Simulation summary

We ran DFT (r2SCAN) on Be2GeO4 [R-3] and found that its modulus of rigidity is 88 GPa and its Young's modulus E is 225 GPa.
We ran DFT (r2SCAN) on Ti₄NbNi₄P₄ [I4/m, tetragonal] and found that its modulus of rigidity is 110 GPa and its Young's modulus E is 279 GPa.
When V₄Al₂CN [P3̄m1, trigonal] is calculated with DFT (r2SCAN), the modulus of rigidity is 138 GPa and the Young's modulus E is 333 GPa.
When Na₂Ti₃O₇ [P2₁/m, monoclinic] is calculated with DFT (r2SCAN), the modulus of rigidity is 46 GPa and the Young's modulus E is 121 GPa.
When Y₁₃Cd₂ [P1̄, triclinic] is calculated with r2SCAN+rVV10, the modulus of rigidity is 22 GPa and the Young's modulus E is 57 GPa.
We ran DFT (r2SCAN) on SrAl₃Si [I4mm, tetragonal] and found that its modulus of rigidity is 34 GPa and its Young's modulus E is 87 GPa.
When Nb₃Au₂ [I4/mmm, tetragonal] is calculated with r2SCAN+rVV10, the modulus of rigidity is 64 GPa and the Young's modulus E is 174 GPa.
We ran DFT (r2SCAN) on Cu13Ge2 [P-1] and found that its modulus of rigidity is 47 GPa and its Young's modulus E is 127 GPa.
We ran r2SCAN+rVV10 on Pr₁₁Ni₄In₉ [Cmmm, orthorhombic] and found that its modulus of rigidity is 31 GPa and its Young's modulus E is 80 GPa.
When Ba₂AgO₃ [Immm, orthorhombic] is calculated with DFT (r2SCAN), the modulus of rigidity is 40 GPa and the Young's modulus E is 103 GPa.
When ThNI [P4/nmm] is calculated with r2SCAN+D4, the modulus of rigidity is 27 GPa and the Young's modulus E is 64 GPa.
When Zr₂CN [R3̄m, rhombohedral] is calculated with r2SCAN+rVV10, the modulus of rigidity is 184 GPa and the Young's modulus E is 443 GPa.
When In₅Sn₆ [C2/m, monoclinic] is calculated with r2SCAN+rVV10, the modulus of rigidity is 15 GPa and the Young's modulus E is 40 GPa.
When ScNbSb [I4/mmm, tetragonal] is calculated with r2SCAN+rVV10, the modulus of rigidity is 51 GPa and the Young's modulus E is 134 GPa.
When Ti7MoN8 [Fm-3m] is calculated with DFT (r2SCAN), the modulus of rigidity is 192 GPa and the Young's modulus E is 475 GPa.
When Sc2Mo4Al3C3 [Cmcm] is calculated with DFT (r2SCAN), the modulus of rigidity is 101 GPa and the Young's modulus E is 253 GPa.
We ran DFT (r2SCAN) on SrCuBi [P6₃/mmc, hexagonal] and found that its modulus of rigidity is 32 GPa and its Young's modulus E is 78 GPa.
When HgIn₄Te₃ [P2/c, monoclinic] is calculated with r2SCAN+rVV10, the modulus of rigidity is 12 GPa and the Young's modulus E is 34 GPa.
When TiVI₆ [P3̄1m, trigonal] is calculated with DFT (r2SCAN), the modulus of rigidity is 5 GPa and the Young's modulus E is 13 GPa.
We ran DFT (r2SCAN) on ordered Sc₀.₂₅Al₀.₇₅N [Cm, monoclinic] and found that its modulus of rigidity is 90 GPa and its Young's modulus E is 233 GPa.
When CaGd2Te4 [P2/m] is calculated with DFT (r2SCAN), the modulus of rigidity is 22 GPa and the Young's modulus E is 55 GPa.
When Co2PtTe6 [P-31m] is calculated with DFT-PBEsol, the modulus of rigidity is 30 GPa and the Young's modulus E is 78 GPa.
We ran DFT (r2SCAN) on PbTiTeO6 [P312] and found that its modulus of rigidity is 45 GPa and its Young's modulus E is 117 GPa.
When CsSmGeS₄ [P2₁2₁2₁, orthorhombic] is calculated with DFT (r2SCAN), the modulus of rigidity is 13 GPa and the Young's modulus E is 32 GPa.